{"compound": "Bi6Te6SeS2", "system": "sheet", "method": "PBEsol", "formation energy [eV per atom]": -0.26}
{"compound": "cobalt silicide (CoSi₂)", "space_group": "I4/mmm, No. 139", "system": "neutral point defect Cᵢ, 24-atom supercell at -1.2% equibiaxial strain parallel to (001), Si-rich growth conditions", "method": "PBE", "formation energy [eV]": 3.41}
{"compound": "potassium copper sulfide (KCu₃S₂)", "space_group": "C2/m, No. 12", "method": "PBEsol", "mean distance from K to its 17 nearest neighbours [Å]": 3.478}
{"compound": "Cd1 Se1 Te1 Zn1", "space_group": "Cm, No. 8", "system": "neutral point defect Cd_Te (site 2 of 3), vs. pure elements, 24 atoms/cell", "method": "RPBE", "remark": "doubtful: it includes the strain energy of another functional's geometry", "formation energy [eV]": 2.43}
{"compound": "W", "space_group": "Im3̄m, No. 229", "system": "point defect Cr_W, substitution level 1/32", "method": "PBE", "density of states within about 0.4 eV of the Fermi level [states/eV per atom]": 0.489}
{"compound": "Mn2 Se1 Te1(112̄0) slab", "space_group": "R3m, No. 160", "system": "t_film = 8.5 Å", "method": "r2SCAN", "remark": "not the ground state", "magnetic moment [μB per atom]": 2.50}
{"compound": "Al2 As3 In4 P3", "space_group": "Cm, No. 8", "method": "r2SCAN", "electron effective mass [electron masses]": 0.09}
{"compound": "Ge1 Si3 W2(110) slab", "space_group": "P4mm, No. 99", "system": "t_film = 9.2 Å", "method": "r2SCAN", "work function [eV]": 4.39}
{"compound": "aluminum indium antimonide (Al₃InSb₄)", "space_group": "P4̄3m, No. 215", "method": "r2SCAN", "lattice constant a [Å]": 6.272, "density [g/cm³]": 4.595, "mean distance to the nearest neighbour [Å]": 2.702, "mean distance from Al to its 4 nearest neighbours [Å]": 2.688}
{"compound": "Cu3Au-type CdPt₃", "system": "point defect La_Cd, substitution level 1/8", "method": "PBE", "remark": "doubtful: it includes the strain energy of another functional's geometry", "substitution energy [eV]": -2.24}
{"compound": "barium strontium titanium oxide (BaSr₂Ti₃O₉)", "space_group": "P3̄m1, No. 164", "system": "neutral point defect V_O (site 2 of 2), calculated in a cell of 30 atoms", "method": "PBE", "remark": "doubtful", "net spin moment of the cell [μB]": 0.442, "largest spin moment on one atom [μB]": 0.030}
{"compound": "Pb3 S1 Se2(100) slab", "space_group": "Immm, No. 71", "system": "t_film = 4.3 Å", "method": "PBEsol", "mean distance to the nearest neighbour [Å]": 2.748, "distance between the film's outermost nuclei [Å]": 1.998, "shortest distance between two atoms [Å]": 2.691}